Simulation summary

- ScB3N4 (space group P-43m, No. 215): HSE06+BSE binding energy of the lowest direct exciton 0.294 eV, refractive index at 589 nm with excitons 2.556
- rock salt KBr, -1.5% uniaxial strain parallel to [111]: G0W0+BSE binding energy of the lowest direct exciton 0.801 eV, energy of the lowest bright exciton 6.537 eV, refractive index at 589 nm with excitons 1.670; vs expt.: unstrained KBr (Fm-3m): exciton binding energy = 0.7 eV (tightly bound (Frenkel) exciton), refractive index = 1.54 (at 1550 nm)